Computed values

## BeAl₂S₄ (space group I4̄2m)
r2SCAN+rVV10 results
atomic volume: 19.0 Å3/atom

## EuCoIrAs2 (space group I-4m2)
DFT-r2SCAN results
total magnetic moment per atom: 0.00 Bohr magnetons per atom

## TlCa₂AsTe₄ (space group Cm)
DFT-r2SCAN results
bulk modulus B0: 30 GPa

## Rb₅Mn₆F₁₇ (space group Immm)
r2SCAN+U results
formation energy per atom: -2.99 eV per atom